Simulation summary

According to DFT (r2SCAN), Au_Ga at the Ga core of the perfect 60° dislocation in gallium arsenide (F4̄3m, cubic) (Burgers vector 1/2⟨110⟩, line along ⟨110⟩, glide plane (111), core structure: glide set, with a 5/7 ring and a single period, one defect per 16.0 Å of line) has a d_NN(Au) at the dislocation core, q = -2 of 2.41 Å, a Löwdin charge on Au at the dislocation core in charge state -2 of 0.56 e, a separation between the most favourable binding site and the centre of the dislocation core in charge state -2 of 0.6 Å and an excess Voronoi volume of its most stable site in the clean dislocation core, for charge state -2 of 16.6 %.

At the DFT (r2SCAN) level, Al-site Au in the core of the 90° Al-core Shockley partial in aluminum antimonide (F4̄3m, cubic) (Burgers vector 1/6⟨112⟩, line along ⟨110⟩, glide plane (111), core structure: glide set, with the double-period reconstruction, one defect per 17.5 Å of line) shows a d_NN(Au) at the dislocation core, q = 0 of 2.51 Å, a Löwdin charge on Au at the dislocation core in charge state 0 of 0.56 e, a separation between the most favourable binding site and the centre of the dislocation core in charge state 0 of 3.1 Å and an excess Voronoi volume of its most stable site in the clean dislocation core, for charge state 0 of 1.4 %.